First-principles data

At the r2SCAN+rVV10 level, bis(cyclopentadienyl)ruthenium adsorbed on TiN (100), bare (cell footprint 1.16 nm²) shows a minimum C(molecule)–Ti(surface) distance of 3.05 Å and a net charge of the adsorbed molecule by Bader charge analysis of -0.03 e.